{"formula": "InSnZr2", "sg": "P4/mmm", "case": "neutral tin on the indium site (Sn_In), 32-atom cell, from the pure elements", "xc": "r2SCAN+SOC", "defect formation energy [eV]": 0.07}
{"formula": "Au2Ba8CuRh", "sg": "P2/m", "case": "neutral copper self-interstitial (Cu_i), 24-atom cell", "xc": "r2SCAN", "largest shift of a host atom [Å]": 0.554}
{"formula": "GeIrTi", "sg": "Pnma", "xc": "LDA", "density of states within about 0.4 eV of the Fermi level [states/eV per atom]": 0.692}
{"formula": "(110)-oriented Ag2CdGeSe2Te2 surface", "sg": "Fmm2", "case": "15.3 Å film", "xc": "PBEsol", "electron affinity [eV]": 4.35}
{"formula": "AgGaSSe", "sg": "Pc", "xc": "PBEsol", "longitudinal speed of sound in a polycrystal [km/s]": 4.162, "transverse speed of sound in a polycrystal [km/s]": 1.957, "elastic Debye temperature [K]": 232.0}
{"formula": "ordered Ga0.5Al2.5N2P", "sg": "Cm", "case": "neutral aluminum vacancy (V_Al) (site 3 of 5), 24-atom cell, from the pure elements", "xc": "LDA", "remark": "doubtful: it includes the strain energy of another functional's geometry", "defect formation energy [eV]": 4.62}
{"formula": "In3Te2", "sg": "R-3m", "xc": "PET-MAD-S 1.6 (machine-learned potential)", "shear modulus (Hill average) [GPa]": 16.53, "Young's modulus (Hill average) [GPa]": 42.09, "elastic constant C11 [GPa]": 54.63, "elastic constant C12 [GPa]": 18.15, "elastic constant C13 [GPa]": 22.29, "elastic constant C33 [GPa]": 43.90}
{"formula": "VGe2", "sg": "I4/mmm", "case": "neutral O interstitial, 27-atom cell, V-rich", "xc": "HSE06", "remark": "doubtful: it includes the strain energy of another functional's geometry", "defect formation energy [eV]": 2.20}